Within HSE, a vacancy of O in alpha-quartz GeO2 in P3121 (net spin 0 μB at charge +2 and 1 μB at charge +1) (remark: one charge is never the lowest (negative U); one vibration describes it poorly; from an extrapolated curve; such barriers missed their lab check, and real ones can be far lower) is found to have a classical capture barrier from the configuration-coordinate curves (electron capture at charge +2) of 0.41 eV, a Marcus capture barrier (electron capture at charge +2) of 0.06 eV and a Marcus capture barrier (hole capture at charge +1) of 0.00 eV.

Within r2SCAN on HSE06 geometries, Zr on Si's site next to interstitial Cu in alpha-quartz SiO2 in P3221 (charge 0, spin 1/2, about C1 symmetry, nucleus: O with 1 Si at 1.59 Å and 1 Zr at 1.94 Å, 4.05 Å from the atom with the most spin) (remark: this charge is never the stable one; in a test radical the isotropic part was over 25% off the all-electron value) is found to have an isotropic ¹⁷O hyperfine coupling a of -13.7 MHz and an axial ¹⁷O hyperfine coupling b (A∥ = a + 2b) of -0.92 MHz.

Within r²SCAN, chromium disilicide in P6_222, no. 180 (C40 phase, under uniaxial tensile stress along [2-1-10]) is found to have a Young's modulus (at small strain) of 419 GPa.

An S atom (in OS; bonded to O, and to O and Ir of the surface) of reacted SOCl2 (split into ClOS (on Ir and O) and Cl (on Ir)) on Ir(111), with a quarter layer of O in fcc hollows (2×2) (coverage 0.98 per nm²) was studied in PBEsol ΔSCF on r2SCAN+rVV10 geometries (remark: not checked against measurements; other products may be lower), where its core-level S 2p3/2 binding-energy shift (relative to S bonded to O and 2 Cl in gaseous SOCl2, after adding the adsorbate-free surface's work function) equals -3.14 eV.

ion-pair production in the gas phase (e + Cr(CO)4(PH3) → CO⁺ + Cr(CO)3(PH3)⁻ + e) was studied in B2GP-PLYP-D3(BJ)//ωB97X-D3(BJ) (remark: not checked against measurements; spin-contaminated), where its thermochemical threshold energy at 0 K equals 15.26 eV.

Si2H6(ads) → 2 SiH3(ads) on Mo(321) with 10.8 preadsorbed F atoms per nm² (surface cell area 1.11 nm²) was studied in rev-vdW-DF2 (remark: this method missed its lab check on clean surfaces' barriers; the layer rearranges into a higher form than its reference, and a lower one may exist; the barrier may be too low, as DFT didn't follow the whole path), where its reverse activation barrier from the separately adsorbed products equals 1.10 eV and its energy of the transition state relative to the gas-phase reactant equals -0.58 eV.

Si–C bond cleavage by HF in the low-k organosilicate cluster model Si(CH3)(OH)2-CH3 in aqueous solution (3 further explicit waters, etchant at 1 mol/L, a second alternative to the lowest path found, direct path with no adduct) was studied in LC-ωPBE-D3(BJ)/SMD//B3LYP-D4 (remark: this method missed its lab check), where its Gibbs energy barrier at 25 °C (largest rise from the reactants or any minimum reached first) equals 171.7 kJ/mol.

Within HSE, a cadmium-on-zirconium substitution in monoclinic zirconium(IV) oxide (total spin moment of 1 μB in the +1 charge state and 0 μB in the 0 charge state) (remark: the same atoms are lower as another defect; such barriers missed their lab check, and real ones can be far lower) is found to have a classical capture barrier from the configuration-coordinate curves (electron capture at charge +1) of 2.40 eV.

An In atom (bonded to 5 O and 1 H; to 6 O without the defect; 1.86 Å from the defect) at an O vacancy holding one H (charge -1; as H on metal; the missing O was bonded to 1 In and 2 Ga; nearest metals Ga at 1.3 Å, Ga at 2.0 Å, In at 2.2 Å, Ga at 3.5 Å and Ga at 3.6 Å) in amorphous indium gallium oxide with an atomic In:Ga ratio of 1:5 was studied in LAK on r2SCAN geometries (remark: such values missed their lab check, which had only other elements; a learned potential made the glass; metals trap two of the electrons, and in HSE06 such forms are almost never as stable as charge +1), where its quadrupole coupling C_Q of ¹¹⁵In equals 250 MHz.

a freestanding Hf0.5Zr0.5O2 membrane with (011) faces and 12 cation layers, derived from the antipolar orthorhombic Pbca polymorph (pristine surface, alternating planes of hafnium and zirconium, indexed using lattice parameters 10.0, 5.2 and 5.1 Å) was studied in r2SCAN on r2SCAN+rVV10 geometries (remark: not checked against measurements), where its surface energy (mean of both faces) equals 1.81 J/m2, its energy relative to the bulk monoclinic (P21/c) phase equals 384.8 meV per cation, its energy of the crystal that it was cut from relative to the bulk monoclinic (P21/c) phase equals 40.9 meV per cation and its magnitude of the difference between its faces' vacuum levels equals 0.12 eV.

Within rev-vdW-DF2, Ni(CH3NC(CH3)NCH2)* on Al-terminated NiAl(100) (remark: this method missed its lab check) is found to have a formation energy (against Ni(s), CH4(g), NH3(g) and H2(g)) of 1.96 eV.

A germanium-on-aluminum substitution neighboring a germanium-on-aluminum substitution in alpha-aluminum(III) oxide in R-3c, no. 167 (charge +1, spin 1/2, about C3 symmetry, nucleus: O with 3 Al at 1.85 to 2.00 Å and 1 Ge at 1.89 Å, 1.89 Å from the atom with the most spin, mean of 3 alike) was studied in PBEsol on HSE06 geometries (remark: this charge is never the stable one), where its isotropic ¹⁷O hyperfine coupling a equals -117 MHz, its axial ¹⁷O hyperfine coupling b (A∥ = a + 2b) equals -17.9 MHz and its net spin on the atom (in its Voronoi cell) equals 0.110 electrons.

gaseous Mo(NH2NH)Cp2Cl was studied in PW6B95-D3(BJ)//ωB97X-D3(BJ), where its energy of the triplet relative to the singlet equals 54.8 kJ/mol.

Within RPBE on r2SCAN geometries, Pd migration by the interstitial mechanism in TaN in P-6m2 (remark: not checked against measurements) is found to have a migration barrier (within the (001) plane) of 2.05 eV, a upper bound on the migration barrier (in all three dimensions) of 3.83 eV, a solution energy at the highest saddle (against bulk Pd) of 13.38 eV, an energy of the true interstitial above the lowest form, where it takes a host atom's site of 0.30 eV and a migration barrier as a true interstitial, never resting on a host atom's site of 2.66 eV.

Within HSE06 + a hydrogenic model with r2SCAN's band mass, a carbon-on-bismuth substitution in Aurivillius-phase strontium bismuth tantalum oxide in Cmc2_1, no. 36 (remark: the host's gap is unsure; not checked against measurements) is found to have a transition level above valence band (+1/0) of 3.76 eV and a transition level below conduction band (+1/0) of 0.00 eV.

A Ga atom (with a share of the trapped electrons; neighbours O at 1.83, 1.87 and 1.97 Å; nearest metal Ga at 2.52 Å; 1.8 Å from the defect) at an O vacancy (charge 0; the missing O was bonded to 3 Ga; nearest metals Ga at 1.4 Å, Ga at 1.8 Å, Ga at 2.2 Å, Ga at 2.8 Å and Ga at 3.0 Å) in Ga2O3 with an amorphous structure was studied in LAK ΔSCF on r2SCAN geometries (remark: not checked against measurements; a learned potential made the glass), where its core-level Ga 2p binding-energy shift (relative to its element's mean in the defect-free film) equals -0.48 eV.

Within r2SCAN with semicore states, an O atom (bonded to 2 In and 2 Zn at 1.95 to 2.18 Å) in amorphous indium zinc oxide with an atomic In:Zn ratio of 1:1 (quenched structure 6, no defects) (remark: such values missed their lab check; a learned potential made the glass) is found to have a quadrupole coupling C_Q of ¹⁷O of 2.31 MHz.

the surface reaction Pt(cyclo[CCHCHCHCH])(CH3)3_ads → Pt(CH3)3_ads + cyclo[CCHCHCHCH]_ads on Pt(111) was studied in rev-vdW-DF2 (remark: the saddle has no imaginary mode on a rigid slab), where its Pt-C distance in the transition state (breaking bond) equals 2.79 Å, its net Bader charge on the adsorbate in the transition state equals 0.22 e and its zero-point correction to the forward barrier equals -0.01 eV.

Within PBEsol on HSE06 geometries, a scandium-on-aluminum substitution neighboring a calcium-on-aluminum substitution in w-aluminium nitride (charge +1, spin 1, about Cs symmetry, nucleus: Sc with 4 N at 2.02 to 2.08 Å, part of the defect, 4.7 Å from the atom with the most spin) (remark: transition-metal guests' couplings missed their lab check) is found to have an isotropic ⁴⁵Sc hyperfine coupling a of -0.49 MHz and an axial ⁴⁵Sc hyperfine coupling b (A∥ = a + 2b) of -0.08 MHz.

Within GGA-PBEsol, Sb3/Al(111) (lowest total energy among the structures sampled, no cluster-surface reaction) (remark: the same calculation in r2SCAN+rVV10 missed its lab check) is found to have a binding energy per atom against isolated adatoms (positive if bound) of -0.12 eV, an energy to detach one atom as an isolated adatom of -0.11 eV and a binding energy per atom against free atoms (positive if bound) of 3.44 eV.

Within r2SCAN ΔSCF on r2SCAN+rVV10 geometries, a C atom (bonded to 3 F, and to Ti of the surface) of intact adsorbed CF3 on bare TiN(100) (coverage 0.86 per nm²) (remark: its lab check passed, but had no case like this) is found to have a core-level C 1s binding energy (from the Fermi level, calibrated to one measured line) of 289.63 eV.

Within LAK ΔSCF on r2SCAN geometries, a Zn atom (neighbours O at 1.98, 2.02, 2.16 and 2.18 Å; H at 1.68 Å; nearest metal Ga at 2.75 Å; 1.68 Å from the defect) at interstitial H (charge -1; as H on metal; nearest metals Zn at 1.7 Å, Ga at 1.7 Å, Zn at 2.8 Å, Ga at 3.1 Å and Ga at 3.1 Å) in amorphous Ga-Zn oxide (Ga:Zn = 5:1) (remark: not checked against measurements; a learned potential made the glass; usually not the lowest form at this charge; without the cell's charged background, about 0.2 eV higher per unit of positive charge) is found to have a core-level Zn 2p binding-energy shift (relative to its element's mean in the defect-free film) of -0.12 eV.

Within r2SCAN ΔSCF on HSE06 geometries, a Hf atom (bonded to 6 O at 2.01 to 2.72 Å and 1 F at 2.11 Å; bonded to the added F; 0.8 Å into the orthorhombic Hf0.5Zr0.5O2 from the interface) at an O vacancy with added F (charge -1; 0.7 Å into the orthorhombic Hf0.5Zr0.5O2 from the interface) in a stack of Hf0.5Zr0.5O2 (orthorhombic, (100) orientation) on SiO2 (amorphous) (remark: atoms' shifts narrowly missed their lab check; one small model of the interface; the alloy is an ordered stand-in; the frozen core made Hf's shifts 21% too large in test molecules) is found to have a core-level Hf 4f binding-energy shift (relative to the mean line inside the orthorhombic Hf0.5Zr0.5O2 without the defect) of -0.17 eV.

A C atom (in C4H10AlO; bonded to 3 H and Al) of the adsorbed product of the step O-H* + AlMe2(OiPr) → O-AlMe(OiPr)* + CH4 on HfO2 (amorphous, 6.7 surface OH per nm²) (areal coverage of 0.84 per square nanometer) was studied in r2SCAN ΔSCF on r2SCAN+rVV10 geometries (remark: its lab check passed, but had no case like this; one small patch, and a learned potential made the glass; the product may have lower forms), where its core-level C 1s binding energy (from the vacuum level of the adsorbate-free surface, calibrated to one measured line) equals 288.17 eV.